Calculated properties

Q: What does LAK ΔSCF on r2SCAN geometries give for a Zn atom (neighbours O at 1.89, 1.91, 1.98 and 2.38 Å; nearest metal Ga at 2.79 Å; 2.49 Å from the defect) at an O vacancy (charge +2; the missing O was bonded to 4 Zn; nearest metals Zn at 2.2 Å, Zn at 2.5 Å, Zn at 2.6 Å, Ga at 3.3 Å and Ga at 3.6 Å) in amorphous In-Ga-Zn-O (In:Ga:Zn = 1:1:2) (remark: not checked against measurements; a learned potential made the glass; without the cell's charged background, about 0.2 eV higher per unit of positive charge)?
A: The Zn 2p XPS binding energy shift vs. the mean over Zn atoms in the defect-free film is 0.93 eV.

Task: estimate the PBEsol result for the Σ3 (111)[1-10] symmetric tilt grain boundary in CsCl-type RhAl (pulled along its normal at 0 K with the lateral lattice held, 28-site bicrystal 4.2 Å across at its narrowest with boundaries 12 Å apart, 450 eV cutoff, strain counted from the clean bicrystal's length, tension positive).
Answer: tensile stress at 12% strain 13.7 GPa

Q: What does HSE06 give for the silicon-vacancy pair (SiHf–VO) in HfO$_4$Si [I4$_1$/amd] (charge +1, spin 1/2, about Cs symmetry, nucleus: O with 1 Si at 1.63 Å and 2 Hf at 2.20 to 2.23 Å, 1.63 Å from the atom with the most spin) (remark: this charge is never the stable one)?
A: The ¹⁷O A-tensor eigenvalue of smallest magnitude is -52.0 MHz, the ¹⁷O principal hyperfine coupling constant (middle by magnitude) is -53.6 MHz, the largest-magnitude principal value of the ¹⁷O hyperfine tensor is -96.7 MHz and the core correction A$_{1c}$ to the ¹⁷O Fermi-contact hyperfine coupling is 10.4 MHz.

Q: What does RPBE give for P substituting for Si at the coincidence interface of tetragonal MoSi2(110) with Ta-terminated WC-type TaN(0001) (one solute atom per 0.71 nm², matched at 4:9 surface cells, rotated by 0.1°, TaN strained by 2.8% and 2.5%) (remark: the same calculation in r2SCAN missed its lab check; an idealized interface, with no sites tried inside the TaN; the conductor would break within itself first)?
A: The effect of solute on work of separation, per solute atom, Rice-Wang (positive = cohesion-enhancing, negative = embrittling), MoSi$_2$-side fracture surface carrying the solute is 0.00 eV.

Task: estimate the rev-vdW-DF2 on r2SCAN+rVV10 geometries result for the reaction Mg-O + NH3 → Mg-NH2 + H-O of one molecule with one Mg-O bond in MgSiO$_3$ (amorphous) (one scissile bond of 1.97 Å picked for a low-energy TS, attacked Mg centre bearing 4 O, departing O bearing 1 Si and 2 Mg at 91° and 141° to the scissile bond) (remark: not checked against measurements; a learned potential made the glass; other bonds change too; the search is unsure in glasses with a metal).
Answer: pre-reactive complex energy relative to the separated reactants (free molecule and empty glass) -0.73 eV

Task: estimate the r2SCAN+rVV10 result for a bilayer of GaSe-type GaInSe2 (Se-Ga-In-Se from the bottom) on ZrSe2 in AbC BccB stacking (stacking notation starts at the bottom, capitals mark anions, common in-plane lattice imposed on the layers) (remark: not checked against measurements).
Answer: E$_{VBM}$ − E$_{vac}$ (top-side vacuum, k at 0.18 of Γ→K) -6.252 eV, fraction of the VBM probability density in layer 1 from the bottom 19 %, fraction of the VBM probability density in layer 2 from the bottom 81 %, CBM at M vs. vacuum (top surface) -5.407 eV, fraction of the CBM state localized on layer 1 from the bottom 99 % and fraction of the CBM state localized on layer 2 from the bottom 1 %

Q: What does optB88-vdW//rev-vdW-DF2 give for the reaction N2H4* → 2 NH2* on Ru(10-15) precovered with 2.4 Me-amd per nm² (1.69 nm² cell, Me-amd: N,N'-dimethylacetamidinate) (remark: the same calculation in rev-vdW-DF2 missed its lab check on clean surfaces' barriers; the clean surface's cell may differ in width)?
A: The ΔΔE_TS (covered − clean, each vs. gas phase) is 0.59 eV.

Q: What does PBEsol ΔSCF on r2SCAN+rVV10 geometries give for a C atom (bonded to 2 H, N and C; C-N 1.46 Å, C-C 1.52 Å) of intact adsorbed Zr(NEtMe)4 on uncovered (111) face of iridium (adsorbate coverage of 0.63 per nm²) (remark: its lab check passed, but had no case like this)?
A: The C 1s core-level binding energy relative to E$_F$ (calibrated against one experimental peak) is 284.70 eV.

Task: estimate the HSE06 ΔSCF on r2SCAN geometries result for Ti on Hf's site next to interstitial N in monoclinic HfO2 [P21/c] (charge +1, atom: N with 2 O at 1.44 to 1.48 Å, 1 Ti at 2.01 Å and 2 Hf at 2.64 to 2.94 Å, part of the defect) (remark: such values missed their lab check).
Answer: N 1s BE shift referenced to the nitrogen-on-oxygen defect with charge -1 5.81 eV

Q: What does r2SCAN give for an O atom (bonded to 2 Ga and 1 Zn; 2.68 Å from the defect) at an O vacancy (charge 0; the missing O was bonded to 3 Ga; nearest metals Ga at 1.6 Å, Ga at 1.7 Å, Ga at 2.3 Å, Ga at 3.2 Å and Ga at 3.3 Å) in gallium zinc oxide (amorphous, 5 Ga per 1 Zn) (remark: not checked against measurements; a learned potential made the glass; includes a lasting rearrangement of the glass; with the core hole its sign may differ)?
A: The initial-state chemical shift of the O 1s binding energy from its mean in the defect-free film is 0.13 eV and the change in the atom's initial-state O 1s binding energy on introducing the defect is 0.08 eV.

Q: What does r2SCAN+rVV10 give for the band of the O-H stretch of weakly hydrogen-bonded OH bonded to Si (the higher in wavenumber of 2 such; one mode per cell) at the reacting site after the step O-SiMe3* + BCl3 → O-BCl2* + SiMe3Cl (earlier: SiMe3(NMe2) binds at O-H and loses NMe2 as HNMe2) on hydroxylated α-cristobalite SiO$_2$(101) (single silanols, 4.9 OH/nm²) (cell area 1.6 nm²) (remark: the product may have lower forms)?
A: The mean bond length ⟨r⟩ of the stretching bonds is 0.961 Å, the axial component of the bond's Cartesian interatomic force constant is 50.0 eV/Å² and the length of the H···Cl hydrogen bond is 2.70 Å.

Task: estimate the HSE06 result for the zinc-hydrogen pair ($\mathrm{Zn_{Al}}$–$\mathrm{H_{i}}$) in alpha-Al$_2$O$_3$ (lowest-energy configuration for each charge state) (remark: not checked against measurements).
Answer: relaxation volume in charge state 0 7.4 Å^3, slope of the defect formation energy versus biaxial strain in the (001) plane (tensile positive) for charge state 0 -204 meV/%, rate of change of the formation energy with uniaxial-stress tensile strain along [100], q = 0, lowest value over orientations -110 meV/% and strain sensitivity of the defect formation energy under [100] uniaxial tensile stress, signed maximum over orientations (q = 0) -49 meV/%